Simulation summary

A manganese atom occupying a magnesium lattice site (Mn_Mg) in ordered Mg₀.₅Zn₀.₅Se in #115 (an ordered alloy) was studied in DD-RSH-CAM (remark: this charge state isn't settled), where its nearest-neighbour Mn–Se distance, charge state +1 equals 2.53 angstrom, its off-centre displacement of the Mn atom at charge +1 equals 0.03 angstrom, its nearest-neighbour Mn–Se distance, charge state 0 equals 2.57 angstrom and its off-centre displacement of the Mn atom at charge 0 equals 0.01 angstrom.